Computed values

Formula; Symmetry; System; Theory; Remark; Isotropic hyperfine parameter a for zirconium-91 [MHz]
monoclinic zirconium oxide; #14; zirconium-site platinum, charge -3, spin 1/2, about C1 symmetry, nucleus: Zr with 7 O at 2.08 to 2.31 Å and 1 Pt at 2.79 Å, 2.79 Å from the atom with the most spin; r²SCAN on HSE06 geometries; "hardly checked against measurements for such a metal; this charge is never the stable one; the isotropic part is numerically unsure by about 3 MHz; the isotropic part lacks core polarization; in a test radical the isotropic part was over 25% off the all-electron value"; 1.91